| formula | symmetry | functional | volume [Å³ per atom] |
|---|---|---|---|
| ordered HgS0.5Te0.5 | P3m1 | vdW-DF | 34 |